Calculated properties

## tetragonal K2TaNbS6 (space group P4/m, #83), P = 6 GPa
r2SCAN results
density of states within about 0.2 eV of the Fermi energy: 0.207 states/eV per atom

## tetragonal BaCaTi2O6 (space group P4mm, #99), -1% equibiaxial strain in (001)
PBE results
atomic volume: 13.3 Å^3/atom

## trigonal Sn3SSe5 (space group P3m1, #156)
optB88-vdW results
enthalpy of formation: -0.32 eV per atom

## Cr2O3 (space group R-3c), -2% biaxial strain in the (10-10) plane
r2SCAN results
lattice constant c: 13.39 Å
density: 5.324 g/cm3
mean NN distance: 1.945 Å
minimum first-shell coordination distance d_min of O: 1.942 Å
maximum distance from O to its first-shell neighbors: 2.014 Å
lattice strain perpendicular to the (10-10) planes: 1.966 %
expt.: unstrained Cr2O3 (R-3c): density 5.2 g/cm³ (theoretical full density); unstrained Cr2O3 (rhombohedral, R-3c): a = 4.959, c = 13.594 Å